Relaxed structures from a DFT study of a P vacancy near the interface of pseudomorphic In0.5Ga0.5As on InP(001)

They can include metastable forms and reference structures, such as a clean host or a free molecule. Learned potentials proposed many of the starting structures, and made any amorphous part.

A periodic cell (As56Ga24In72P39, charge +2, net moment 1 μB), relaxed in r2SCAN:
191
Lattice="11.8138 0 0 0 11.8138 0 0 0 35.5036" pbc="T T T"
As 4.364 1.569 0.759
As 10.27 1.568 0.757
As 1.524 4.333 0.759
As 7.431 4.332 0.759
As 4.362 7.475 0.755
As 10.271 7.476 0.759
As 1.524 10.238 0.758
As 7.431 10.24 0.759
In 5.902 0.002 2.196
In 11.809 0.002 2.195
Ga 2.948 2.954 2.238
Ga 8.855 2.953 2.238
In 5.901 5.909 2.195
In 11.809 5.908 2.196
Ga 2.948 8.86 2.237
Ga 8.855 8.861 2.239
As 1.6 1.457 3.683
As 7.507 1.456 3.683
As 4.302 4.452 3.682
As 10.209 4.451 3.682
As 1.6 7.363 3.683
As 7.507 7.363 3.683
As 4.302 10.358 3.681
As 10.209 10.358 3.682
In 0.002 2.959 5.137
In 5.909 2.958 5.135
In 0.002 8.864 5.136
In 5.908 8.866 5.136
Ga 2.956 0.003 5.171
Ga 8.862 0.003 5.171
Ga 2.955 5.911 5.171
Ga 8.863 5.91 5.172
As 4.324 1.484 6.619
As 10.229 1.485 6.618
As 1.593 4.43 6.621
As 7.5 4.428 6.619
As 4.322 7.392 6.618
As 10.232 7.391 6.621
As 1.593 10.335 6.619
As 7.499 10.336 6.62
In 0.008 0.007 8.096
In 5.917 0.009 8.101
Ga 2.963 2.96 8.089
Ga 8.869 2.959 8.09
In 0.012 5.916 8.104
In 5.916 5.914 8.095
Ga 2.963 8.867 8.09
Ga 8.869 8.866 8.089
As 1.607 1.486 9.554
As 7.516 1.488 9.562
As 4.325 4.432 9.556
As 10.229 4.432 9.558
As 1.612 7.396 9.565
As 7.514 7.393 9.555
As 4.322 10.339 9.558
As 10.229 10.341 9.556
Ga 2.966 0.01 11.023
Ga 8.879 0.009 11.029
In 0.014 2.959 11.035
In 5.924 2.967 11.04
Ga 2.978 5.916 11.029
Ga 8.873 5.916 11.024
In 0.014 8.875 11.039
In 5.923 8.869 11.034
As 4.333 1.474 12.491
As 10.246 1.472 12.502
As 1.606 4.453 12.488
As 7.515 4.455 12.501
As 4.353 7.374 12.505
As 10.24 7.38 12.491
As 1.603 10.367 12.498
As 7.515 10.354 12.494
Ga 2.976 2.973 13.929
Ga 8.885 2.969 13.943
Ga 2.972 8.867 13.923
Ga 8.884 8.871 13.94
In 0.025 0.019 14.012
In 5.931 0.015 13.984
In 0.016 5.914 13.987
In 5.952 5.924 14.022
As 7.532 1.517 15.422
As 1.613 1.558 15.439
As 4.324 4.415 15.43
As 10.24 4.415 15.44
As 1.615 7.428 15.415
As 4.327 10.313 15.41
As 10.237 10.309 15.435
As 7.588 7.409 15.47
Ga 2.989 0.038 16.815
Ga 2.926 5.894 16.844
Ga 8.882 0.009 16.852
In 5.939 2.972 16.92
Ga 8.964 5.917 16.946
In 11.798 8.816 16.934
In 5.951 8.876 16.897
In 0.019 3.005 16.977
As 4.398 1.379 18.323
As 10.288 1.387 18.346
As 4.411 7.239 18.31
As 7.48 10.435 18.342
As 1.503 10.491 18.284
As 7.47 4.547 18.354
As 1.533 4.61 18.415
As 10.446 7.224 18.506
In 3.234 9.122 19.608
In 5.964 0.041 19.938
In 2.971 2.959 19.854
In 8.917 3.002 19.901
In 8.88 8.816 19.868
In 0.016 0.038 19.968
In 5.925 5.888 19.986
In 0.344 6.08 20.331
P 1.467 1.544 21.39
P 7.395 1.551 21.395
P 4.382 4.432 21.388
P 10.409 4.463 21.39
P 7.381 7.413 21.397
P 10.339 10.309 21.36
P 4.465 10.353 21.41
In 2.679 5.956 22.63
In 2.922 0.032 22.832
In 8.846 5.873 22.832
In 11.766 2.95 22.918
In 5.864 2.971 22.895
In 5.876 8.815 22.903
In 8.825 11.809 22.858
In 11.649 8.939 23.016
P 4.273 7.325 24.208
P 10.298 1.446 24.347
P 4.406 1.461 24.335
P 1.454 4.447 24.32
P 7.362 4.436 24.333
P 1.486 10.325 24.315
P 7.353 10.326 24.33
P 10.292 7.328 24.368
In 5.811 5.901 25.745
In 8.826 2.945 25.823
In 2.936 2.961 25.801
In 11.81 5.878 25.847
In 2.943 8.819 25.806
In 8.813 8.858 25.838
In 5.883 11.803 25.823
In 11.784 11.799 25.824
P 7.309 7.358 27.247
P 1.457 1.471 27.267
P 7.355 1.466 27.29
P 4.402 4.43 27.279
P 10.307 4.417 27.291
P 1.455 7.379 27.296
P 4.402 10.317 27.272
P 10.314 10.322 27.29
In 8.812 5.9 28.749
In 11.79 2.939 28.766
In 5.881 2.951 28.764
In 2.931 5.9 28.777
In 5.879 8.849 28.763
In 11.79 8.85 28.779
In 2.929 11.803 28.759
In 8.837 11.808 28.773
P 4.4 1.476 30.231
P 10.312 1.475 30.242
P 1.459 4.409 30.237
P 7.363 4.416 30.239
P 4.404 7.384 30.244
P 10.293 7.378 30.228
P 1.462 10.324 30.24
P 7.365 10.317 30.235
In 2.935 2.945 31.74
In 8.841 2.95 31.739
In 5.888 5.902 31.704
In 11.786 5.899 31.69
In 2.935 8.857 31.742
In 8.839 8.854 31.74
In 5.887 11.809 31.694
In 11.797 11.808 31.703
P 1.455 1.447 33.2
P 7.36 1.447 33.193
P 4.419 4.446 33.197
P 10.326 4.448 33.197
P 1.448 7.352 33.19
P 7.361 7.354 33.2
P 4.421 10.357 33.197
P 10.326 10.353 33.196
In 11.801 8.857 34.65
In 5.895 2.951 34.65
In 11.802 2.952 34.651
In 2.938 5.904 34.7
In 8.848 5.905 34.706
In 5.894 8.86 34.652
In 2.942 11.812 34.706
In 8.847 11.811 34.702

A periodic cell (As56Ga24In72P39, charge +1), relaxed in r2SCAN:
191
Lattice="11.8138 0 0 0 11.8138 0 0 0 35.5036" pbc="T T T"
As 4.362 1.566 0.764
As 10.268 1.565 0.762
As 1.52 4.333 0.763
As 7.426 4.332 0.763
As 4.359 7.471 0.76
As 10.269 7.473 0.764
As 1.519 10.238 0.762
As 7.427 10.24 0.764
In 5.899 0 2.205
In 11.806 0 2.204
Ga 2.945 2.953 2.239
Ga 8.852 2.952 2.239
In 5.898 5.907 2.204
In 11.806 5.907 2.205
Ga 2.945 8.859 2.238
Ga 8.852 8.86 2.24
As 1.596 1.459 3.688
As 7.503 1.459 3.688
As 4.298 4.448 3.688
As 10.206 4.447 3.687
As 1.596 7.366 3.688
As 7.503 7.366 3.689
As 4.298 10.354 3.686
As 10.206 10.354 3.688
In 5.905 2.957 5.138
In 11.812 2.958 5.14
In 5.905 8.865 5.139
In 11.812 8.864 5.139
Ga 2.952 0.002 5.166
Ga 8.858 0.003 5.167
Ga 2.951 5.91 5.167
Ga 8.859 5.909 5.167
As 4.32 1.481 6.622
As 10.225 1.482 6.622
As 1.589 4.434 6.625
As 7.496 4.431 6.622
As 4.318 7.389 6.622
As 10.228 7.387 6.624
As 1.589 10.338 6.622
As 7.495 10.34 6.624
In 0.004 0.007 8.093
In 5.913 0.009 8.098
Ga 2.958 2.96 8.079
Ga 8.865 2.959 8.08
In 0.007 5.916 8.102
In 5.912 5.914 8.092
Ga 2.958 8.867 8.08
Ga 8.865 8.867 8.079
As 1.602 1.49 9.555
As 7.511 1.491 9.563
As 4.319 4.43 9.556
As 10.223 4.43 9.559
As 1.608 7.401 9.567
As 7.509 7.396 9.556
As 4.317 10.337 9.559
As 10.224 10.338 9.557
Ga 2.962 0.011 11.01
Ga 8.874 0.01 11.015
In 0.01 2.961 11.028
In 5.919 2.969 11.032
Ga 2.973 5.916 11.016
Ga 8.868 5.917 11.011
In 0.009 8.876 11.032
In 5.918 8.87 11.027
As 4.328 1.474 12.49
As 10.241 1.472 12.5
As 1.601 4.456 12.487
As 7.51 4.458 12.5
As 4.347 7.374 12.503
As 10.234 7.379 12.49
As 1.598 10.371 12.498
As 7.51 10.357 12.492
Ga 2.971 2.975 13.917
Ga 8.88 2.969 13.93
Ga 2.967 8.869 13.911
Ga 8.879 8.873 13.927
In 0.02 0.023 14.004
In 5.927 0.017 13.974
In 0.011 5.915 13.978
In 5.945 5.926 14.013
As 7.528 1.52 15.42
As 1.609 1.563 15.439
As 4.317 4.415 15.428
As 10.235 4.415 15.438
As 1.612 7.429 15.412
As 4.321 10.315 15.407
As 10.232 10.311 15.431
As 7.581 7.413 15.466
Ga 2.985 0.041 16.805
Ga 8.878 0.011 16.843
Ga 2.921 5.896 16.837
In 5.933 2.973 16.911
Ga 8.954 5.916 16.932
In 11.795 8.819 16.923
In 5.945 8.879 16.889
In 0.013 3.01 16.972
As 4.391 1.382 18.323
As 10.283 1.388 18.344
As 4.405 7.241 18.31
As 7.473 10.44 18.338
As 1.5 10.493 18.28
As 7.465 4.548 18.351
As 1.527 4.618 18.42
As 10.432 7.23 18.496
In 3.229 9.124 19.603
In 5.96 0.045 19.931
In 2.964 2.961 19.85
In 8.912 3.002 19.895
In 8.874 8.824 19.86
In 0.01 0.036 19.962
In 5.922 5.891 19.98
In 0.319 6.093 20.319
P 1.466 1.539 21.389
P 7.395 1.548 21.395
P 4.38 4.433 21.386
P 10.406 4.461 21.389
P 7.383 7.412 21.395
P 10.344 10.3 21.359
P 4.464 10.352 21.407
In 2.689 5.952 22.648
In 2.918 0.024 22.831
In 8.844 5.871 22.832
In 11.766 2.946 22.911
In 5.862 2.968 22.893
In 5.876 8.814 22.897
In 8.829 11.801 22.853
In 11.684 8.885 22.966
P 4.28 7.326 24.215
P 10.298 1.444 24.344
P 4.403 1.456 24.334
P 1.45 4.441 24.323
P 7.36 4.432 24.333
P 1.478 10.308 24.301
P 7.353 10.324 24.328
P 10.295 7.327 24.362
In 8.825 2.94 25.823
In 2.936 2.955 25.804
In 5.814 5.897 25.751
In 11.804 5.876 25.846
In 2.939 8.821 25.805
In 8.817 8.856 25.832
In 5.882 11.8 25.822
In 11.782 11.786 25.813
P 7.313 7.358 27.246
P 1.452 1.462 27.263
P 7.353 1.463 27.29
P 4.4 4.426 27.281
P 10.305 4.412 27.292
P 1.453 7.376 27.294
P 4.4 10.315 27.272
P 10.313 10.318 27.289
In 5.879 2.948 28.769
In 11.789 2.933 28.766
In 2.929 5.897 28.779
In 8.811 5.897 28.753
In 5.878 8.847 28.765
In 11.789 8.846 28.781
In 2.927 11.8 28.761
In 8.836 11.804 28.776
P 4.397 1.473 30.232
P 10.31 1.471 30.243
P 1.457 4.405 30.237
P 7.361 4.413 30.24
P 4.402 7.382 30.244
P 10.292 7.376 30.229
P 1.46 10.322 30.241
P 7.363 10.314 30.235
In 2.932 2.942 31.745
In 8.84 2.947 31.745
In 5.886 5.9 31.71
In 11.785 5.896 31.696
In 2.933 8.854 31.748
In 8.837 8.851 31.746
In 5.885 11.806 31.7
In 11.795 11.805 31.71
P 1.452 1.446 33.203
P 7.357 1.445 33.196
P 4.415 4.444 33.199
P 10.323 4.446 33.2
P 1.446 7.35 33.192
P 7.359 7.352 33.203
P 4.418 10.354 33.2
P 10.323 10.35 33.199
In 5.892 2.949 34.658
In 11.799 2.95 34.66
In 2.935 5.902 34.708
In 8.846 5.903 34.714
In 5.892 8.857 34.66
In 11.799 8.854 34.658
In 2.94 11.81 34.714
In 8.844 11.809 34.71

A periodic cell (As56Ga24In72P39, charge -4, net moment 1 μB), relaxed in r2SCAN:
191
Lattice="11.8138 0 0 0 11.8138 0 0 0 35.5036" pbc="T T T"
As 10.274 1.555 0.746
As 7.43 4.33 0.748
As 4.367 7.461 0.745
As 1.523 10.238 0.748
As 4.369 1.561 0.753
As 1.524 4.33 0.753
As 10.277 7.469 0.753
As 7.432 10.238 0.753
Ga 2.949 2.949 2.232
Ga 8.859 2.949 2.222
In 5.904 5.904 2.188
In 11.81 5.902 2.204
Ga 2.952 8.856 2.222
Ga 8.856 8.856 2.231
In 5.903 11.809 2.204
In 11.812 11.81 2.188
As 1.595 1.457 3.684
As 7.506 1.46 3.687
As 4.302 4.446 3.684
As 10.203 4.441 3.685
As 1.599 7.367 3.687
As 7.502 7.364 3.684
As 4.297 10.348 3.686
As 10.209 10.352 3.684
In 0.003 2.962 5.145
In 5.905 2.953 5.148
In 5.91 8.869 5.144
In 11.812 8.859 5.149
Ga 2.96 0.008 5.166
Ga 8.856 0 5.169
Ga 2.949 5.907 5.17
Ga 8.868 5.915 5.166
As 4.315 1.482 6.63
As 10.225 1.48 6.621
As 1.587 4.436 6.63
As 7.494 4.44 6.62
As 4.319 7.388 6.622
As 10.223 7.387 6.63
As 1.586 10.348 6.62
As 7.494 10.342 6.63
In 0.002 0.01 8.118
In 5.91 0.011 8.113
Ga 2.959 2.966 8.099
Ga 8.862 2.965 8.089
In 0.005 5.919 8.114
In 5.91 5.917 8.118
Ga 2.953 8.873 8.088
Ga 8.866 8.872 8.099
As 1.598 1.497 9.572
As 7.504 1.502 9.566
As 4.311 4.435 9.574
As 10.22 4.429 9.567
As 1.595 7.413 9.566
As 7.505 7.405 9.573
As 4.313 10.336 9.566
As 10.217 10.341 9.574
Ga 2.952 0.007 11.042
Ga 8.869 0.025 11.041
Ga 2.964 5.936 11.037
Ga 8.864 5.918 11.042
In 0.003 2.965 11.068
In 5.912 2.972 11.063
In 0 8.878 11.068
In 5.906 8.87 11.069
As 4.318 1.473 12.506
As 10.232 1.472 12.523
As 1.59 4.481 12.497
As 7.499 4.465 12.516
As 4.323 7.378 12.525
As 10.223 7.38 12.514
As 1.59 10.366 12.521
As 7.499 10.375 12.504
In 0.006 0.014 14.049
In 5.902 0.007 14.027
Ga 2.953 2.984 13.951
Ga 8.874 2.98 13.966
In 0.014 5.936 14.038
Ga 2.946 8.864 13.975
Ga 8.848 8.877 13.973
In 5.929 5.932 14.05
As 7.512 1.526 15.434
As 1.602 1.555 15.44
As 4.31 4.417 15.446
As 4.299 10.31 15.445
As 10.215 4.43 15.45
As 1.607 7.432 15.475
As 7.507 7.452 15.488
As 10.225 10.295 15.456
Ga 2.926 0.004 16.876
Ga 8.859 0.003 16.873
Ga 2.97 5.911 16.942
Ga 8.925 5.973 16.935
In 0.018 3.015 16.982
In 5.912 2.97 16.961
In 5.83 8.838 17.022
In 11.808 8.861 17.035
As 4.378 1.361 18.341
As 10.255 1.413 18.333
As 7.453 4.569 18.349
As 7.449 10.426 18.345
As 1.504 4.608 18.421
As 1.599 10.421 18.384
As 10.416 7.189 18.497
As 4.22 7.367 18.485
In 11.811 0.003 19.907
In 2.96 2.968 19.87
In 8.867 2.994 19.926
In 5.862 5.933 19.94
In 8.907 8.837 19.876
In 5.904 11.789 19.973
In 2.554 8.712 20.321
In 0.387 6.131 20.424
P 1.472 1.501 21.383
P 7.388 1.495 21.387
P 4.432 4.402 21.391
P 10.387 4.432 21.365
P 7.381 7.408 21.387
P 4.409 10.298 21.369
P 10.367 10.306 21.374
In 2.645 5.991 22.528
In 0.329 8.71 22.488
In 8.913 5.914 22.823
In 2.973 11.808 22.837
In 8.87 11.776 22.822
In 11.789 2.95 22.878
In 5.911 2.963 22.867
In 5.857 8.843 22.864
P 4.316 7.3 24.214
P 10.453 7.437 24.205
P 10.32 1.44 24.338
P 4.439 1.474 24.342
P 1.496 4.418 24.317
P 7.398 4.455 24.321
P 1.463 10.316 24.275
P 7.386 10.309 24.323
In 5.851 5.926 25.724
In 11.807 5.905 25.721
In 2.951 8.84 25.712
In 8.92 8.813 25.718
In 2.939 2.948 25.788
In 8.854 2.951 25.777
In 0.015 11.774 25.765
In 5.912 11.789 25.782
P 1.474 7.373 27.246
P 7.382 7.37 27.226
P 1.47 1.452 27.279
P 7.381 1.466 27.274
P 4.431 4.428 27.269
P 10.34 4.432 27.256
P 4.42 10.305 27.253
P 10.336 10.315 27.265
In 5.9 2.946 28.73
In 11.808 2.947 28.721
In 2.944 5.905 28.721
In 8.842 5.894 28.71
In 0.003 8.837 28.72
In 5.915 8.84 28.706
In 2.949 11.782 28.727
In 8.864 11.795 28.728
P 4.419 1.463 30.215
P 10.329 1.474 30.224
P 1.474 4.417 30.218
P 7.385 4.411 30.226
P 4.426 7.382 30.22
P 10.323 7.37 30.211
P 1.476 10.306 30.23
P 7.381 10.315 30.215
In 2.947 2.939 31.697
In 8.855 2.94 31.715
In 5.9 5.895 31.675
In 11.805 5.896 31.672
In 2.953 8.842 31.718
In 8.857 8.844 31.698
In 5.903 11.8 31.671
In 11.81 11.8 31.674
P 1.468 1.445 33.18
P 7.37 1.44 33.185
P 4.425 4.434 33.176
P 10.337 4.442 33.187
P 1.463 7.346 33.188
P 7.375 7.352 33.181
P 4.432 10.35 33.188
P 10.332 10.342 33.176
In 5.901 2.947 34.635
In 11.808 2.939 34.639
In 5.902 8.846 34.64
In 11.808 8.855 34.635
In 2.951 5.892 34.685
In 8.852 5.898 34.691
In 2.946 11.805 34.69
In 8.859 11.8 34.684

A periodic cell (As56Ga24In72P39, charge -4, net moment 1 μB), relaxed in r2SCAN:
191
Lattice="11.8138 0 0 0 11.8138 0 0 0 35.5036" pbc="T T T"
As 4.371 1.546 0.75
As 10.279 7.452 0.749
As 1.528 10.224 0.75
As 10.278 1.544 0.753
As 1.526 4.316 0.754
As 7.433 4.317 0.75
As 4.373 7.453 0.753
As 7.435 10.225 0.753
Ga 2.953 2.941 2.227
Ga 8.861 2.943 2.226
In -0.001 5.893 2.197
In 5.907 5.893 2.196
Ga 8.861 8.847 2.226
Ga 2.955 8.851 2.226
In 0.001 11.799 2.195
In 5.906 11.8 2.196
As 1.591 1.458 3.685
As 7.499 1.458 3.684
As 4.293 4.443 3.684
As 10.2 4.442 3.686
As 1.592 7.365 3.684
As 7.498 7.364 3.685
As 10.2 10.349 3.683
As 4.295 10.35 3.686
In 5.903 2.961 5.143
In 11.811 2.962 5.146
In 5.904 8.868 5.145
In 11.81 8.868 5.143
Ga 2.952 0.013 5.163
Ga 8.858 0.01 5.165
Ga 2.95 5.918 5.166
Ga 8.857 5.918 5.164
As 4.303 1.496 6.624
As 10.211 1.494 6.625
As 1.572 4.453 6.626
As 7.48 4.452 6.62
As 4.303 7.402 6.625
As 10.209 7.402 6.622
As 1.573 10.362 6.618
As 7.48 10.358 6.624
In 5.897 0.029 8.111
In 11.807 0.029 8.112
Ga 2.946 2.988 8.092
Ga 8.85 2.987 8.088
In 5.898 5.935 8.111
In 11.801 5.939 8.112
Ga 2.941 8.898 8.086
Ga 8.852 8.892 8.091
As 1.578 1.527 9.567
As 7.48 1.53 9.564
As 4.29 4.463 9.571
As 10.194 4.461 9.568
As 1.565 7.448 9.56
As 7.484 7.432 9.566
As 4.287 10.37 9.568
As 10.2 10.366 9.569
Ga 2.936 0.051 11.044
Ga 8.844 0.051 11.028
Ga 2.926 5.969 11.021
Ga 8.841 5.954 11.041
In 5.887 2.998 11.063
In 11.797 3.001 11.057
In 5.885 8.903 11.055
In 11.792 8.911 11.075
As 4.287 1.52 12.521
As 10.2 1.51 12.502
As 1.556 4.522 12.493
As 7.462 4.505 12.515
As 4.277 7.423 12.5
As 10.193 7.416 12.519
As 1.561 10.417 12.523
As 7.467 10.413 12.493
In 5.88 0.047 14.023
In 11.79 0.077 14.044
Ga 2.916 3.041 13.954
Ga 8.84 3.008 13.953
In 5.853 5.964 14.024
In 11.789 5.966 14.041
Ga 2.922 8.916 13.972
Ga 8.813 8.918 13.958
As 1.551 1.64 15.446
As 7.477 1.57 15.436
As 10.17 4.453 15.448
As 7.415 7.502 15.437
As 10.185 10.35 15.429
As 4.258 4.465 15.47
As 1.58 7.47 15.462
As 4.269 10.37 15.45
Ga 8.785 5.984 16.846
Ga 8.835 0.047 16.868
Ga 2.896 0.097 16.854
In 5.87 3.006 16.968
In 11.789 3.081 17.036
Ga 2.917 5.97 16.962
In 5.807 8.904 17.029
In 11.779 8.917 16.984
As 10.221 7.285 18.309
As 1.553 10.509 18.314
As 4.319 1.441 18.375
As 10.243 1.417 18.353
As 7.401 4.594 18.367
As 7.428 10.485 18.352
As 1.452 4.698 18.494
As 4.225 7.395 18.487
In 8.819 2.976 19.919
In 8.901 8.912 19.905
In 5.888 0.04 19.972
In 2.91 3.041 19.953
In 5.833 5.96 19.996
In 11.771 11.787 19.955
In 11.764 6.207 20.207
In 2.648 8.884 20.166
P 1.484 1.466 21.394
P 7.381 1.498 21.421
P 10.34 4.368 21.378
P 7.419 7.4 21.392
P 10.511 10.154 21.438
P 4.474 10.313 21.379
P 4.335 4.52 21.491
In 0.713 8.127 22.234
In 8.956 11.716 22.77
In 0.013 2.932 22.877
In 5.871 2.984 22.88
In 8.931 5.897 22.866
In 2.735 6.133 22.934
In 5.93 8.848 22.877
In 2.96 11.738 22.864
P 1.448 10.123 24.146
P 10.539 7.401 24.159
P 4.451 1.425 24.338
P 10.37 1.395 24.32
P 7.427 4.403 24.339
P 7.46 10.304 24.323
P 1.516 4.346 24.386
P 4.52 7.34 24.388
In 11.803 5.866 25.738
In 8.998 8.765 25.681
In 2.979 8.856 25.732
In 0.08 11.658 25.675
In 2.973 2.87 25.824
In 8.899 2.887 25.773
In 5.977 5.87 25.827
In 5.958 11.762 25.774
P 1.507 7.337 27.24
P 10.382 10.277 27.246
P 1.485 1.356 27.261
P 7.413 1.43 27.282
P 4.463 4.381 27.286
P 10.363 4.376 27.273
P 7.484 7.356 27.266
P 4.466 10.295 27.271
In 0.029 2.878 28.705
In 5.932 2.906 28.745
In 2.968 5.87 28.718
In 8.903 5.854 28.746
In 0.038 8.802 28.711
In 5.957 8.809 28.706
In 2.983 11.75 28.744
In 8.904 11.749 28.713
P 4.444 1.436 30.235
P 10.353 1.431 30.223
P 1.498 4.369 30.209
P 7.411 4.38 30.237
P 4.455 7.35 30.211
P 10.369 7.346 30.233
P 1.501 10.271 30.234
P 7.415 10.286 30.221
In 2.967 2.913 31.707
In 8.881 2.902 31.711
In 0.027 5.854 31.675
In 5.92 5.867 31.675
In 2.979 8.807 31.71
In 8.883 8.814 31.706
In 0.019 11.764 31.674
In 5.93 11.766 31.676
P 1.48 1.418 33.185
P 7.389 1.415 33.189
P 4.441 4.416 33.184
P 10.353 4.411 33.185
P 1.487 7.317 33.189
P 7.388 7.326 33.185
P 4.447 10.319 33.185
P 10.351 10.319 33.186
In 0.008 2.917 34.64
In 5.914 2.92 34.636
In 0.012 8.823 34.635
In 5.917 8.826 34.64
In 2.966 5.871 34.694
In 8.871 5.872 34.686
In 2.965 11.78 34.686
In 8.873 11.778 34.69

A periodic cell (As56Ga24In72P39, charge -3), relaxed in r2SCAN:
191
Lattice="11.8138 0 0 0 11.8138 0 0 0 35.5036" pbc="T T T"
As 4.375 1.571 0.757
As 10.283 1.571 0.757
As 1.533 4.337 0.759
As 7.442 4.338 0.758
As 4.376 7.478 0.758
As 10.283 7.478 0.757
As 1.537 10.247 0.759
As 7.442 10.244 0.758
In 0.001 0.001 2.199
In 5.908 0 2.198
Ga 2.954 2.954 2.232
Ga 8.861 2.954 2.233
In 0 5.907 2.199
In 5.908 5.908 2.198
Ga 2.956 8.862 2.234
Ga 8.861 8.861 2.232
As 1.602 1.462 3.683
As 7.509 1.462 3.683
As 4.305 4.448 3.682
As 10.212 4.448 3.684
As 1.602 7.369 3.683
As 7.509 7.369 3.683
As 4.306 10.355 3.685
As 10.212 10.355 3.682
In -0.001 2.954 5.145
In 5.905 2.954 5.144
In 5.906 8.861 5.146
In 11.812 8.861 5.144
Ga 2.952 0.003 5.167
Ga 8.86 0.001 5.168
Ga 2.953 5.908 5.168
Ga 8.859 5.908 5.168
As 4.316 1.477 6.62
As 10.224 1.476 6.62
As 1.587 4.433 6.619
As 7.492 4.435 6.618
As 4.316 7.384 6.62
As 10.223 7.383 6.62
As 1.584 10.343 6.617
As 7.494 10.34 6.62
In 5.905 0.002 8.112
In 11.81 0 8.115
Ga 2.95 2.955 8.091
Ga 8.857 2.956 8.087
In -0.001 5.908 8.111
In 5.904 5.908 8.114
Ga 2.947 8.865 8.085
Ga 8.857 8.861 8.09
As 1.592 1.49 9.559
As 7.499 1.493 9.555
As 4.305 4.422 9.558
As 10.215 4.42 9.555
As 1.588 7.404 9.553
As 7.499 7.397 9.559
As 4.306 10.327 9.553
As 10.214 10.325 9.559
Ga 8.855 0.003 11.028
Ga 2.948 5.919 11.025
Ga 8.861 5.909 11.031
Ga 2.949 11.813 11.031
In 5.902 2.956 11.057
In 11.808 2.955 11.06
In 5.896 8.861 11.057
In 11.802 8.855 11.066
As 4.312 1.459 12.493
As 10.22 1.453 12.497
As 1.575 4.474 12.484
As 7.496 4.454 12.492
As 4.316 7.361 12.5
As 10.209 7.365 12.511
As 1.589 10.348 12.494
As 7.483 10.365 12.489
Ga 2.943 2.978 13.93
Ga 8.858 2.959 13.952
In 5.925 5.918 14.03
In 11.808 5.915 14.042
Ga 2.943 8.85 13.963
Ga 8.826 8.865 13.964
In 5.895 11.811 14.024
In 11.811 11.802 14.02
As 1.593 1.535 15.392
As 7.501 1.515 15.432
As 4.319 4.395 15.416
As 10.189 4.403 15.443
As 4.302 10.296 15.438
As 10.196 10.296 15.429
As 1.599 7.419 15.453
As 7.484 7.442 15.475
Ga 2.934 0.026 16.844
In 11.796 2.942 16.948
Ga 2.979 5.889 16.897
Ga 8.883 5.95 16.929
Ga 8.842 11.805 16.883
In 5.905 2.958 16.969
In 5.831 8.834 17.038
In 11.78 8.857 16.988
As 1.532 4.51 18.308
As 1.544 10.474 18.294
As 4.377 1.353 18.354
As 10.229 1.39 18.361
As 7.415 4.567 18.371
As 10.392 7.181 18.441
As 7.463 10.406 18.373
As 4.2 7.354 18.459
In 2.961 2.978 19.892
In 8.863 3.01 19.949
In 8.947 8.82 19.909
In 11.799 11.786 19.934
In 5.815 5.938 19.97
In 5.882 11.753 19.996
In 2.395 8.698 20.148
In 0.486 6.123 20.189
P 10.442 4.482 21.307
P 4.33 10.229 21.319
P 1.468 1.494 21.38
P 7.372 1.49 21.397
P 7.377 7.405 21.387
P 10.496 10.181 21.444
P 4.29 4.521 21.459
In 2.422 6.12 22.736
In 0.595 8.636 22.707
In 5.873 3.024 22.842
In 11.774 2.957 22.85
In 8.948 5.924 22.8
In 5.827 8.84 22.846
In 8.905 11.726 22.794
In 2.991 11.806 22.819
P 10.471 7.44 24.22
P 10.31 1.442 24.318
P 4.454 1.485 24.324
P 7.415 4.471 24.3
P 4.328 7.312 24.26
P 7.378 10.304 24.3
P 1.441 4.366 24.385
P 1.529 10.4 24.379
In 5.886 5.936 25.729
In 8.921 8.825 25.705
In 0.005 0.015 25.795
In 2.962 2.932 25.801
In 8.85 2.954 25.762
In 11.779 5.899 25.765
In 3 8.868 25.771
In 5.932 11.806 25.767
P 7.403 7.385 27.24
P 1.48 1.473 27.316
P 7.389 1.475 27.279
P 4.449 4.437 27.269
P 10.322 4.424 27.287
P 1.48 7.381 27.256
P 4.462 10.342 27.291
P 10.336 10.327 27.265
In 0.004 2.967 28.746
In 5.909 2.957 28.734
In 2.958 5.914 28.719
In 8.846 5.907 28.731
In 0.009 8.852 28.719
In 5.944 8.856 28.724
In 2.962 11.799 28.749
In 8.872 11.806 28.732
P 4.431 1.484 30.239
P 10.336 1.484 30.236
P 1.492 4.436 30.239
P 7.389 4.421 30.241
P 4.439 7.394 30.223
P 10.333 7.389 30.228
P 1.484 10.315 30.239
P 7.402 10.33 30.242
In 5.914 0 31.681
In 2.958 2.957 31.717
In 8.864 2.951 31.72
In 0.004 5.915 31.68
In 5.906 5.908 31.679
In 2.964 8.852 31.715
In 8.873 8.858 31.72
In 0.006 11.811 31.677
P 1.474 1.454 33.193
P 7.382 1.454 33.2
P 4.439 4.455 33.199
P 10.348 4.455 33.194
P 1.477 7.362 33.2
P 7.381 7.361 33.194
P 4.441 10.359 33.194
P 10.351 10.361 33.199
In 0.003 2.954 34.641
In 5.909 2.954 34.644
In 0.007 8.861 34.646
In 5.911 8.86 34.642
In 2.957 0 34.692
In 8.864 -0.001 34.696
In 2.955 5.906 34.698
In 8.863 5.907 34.694
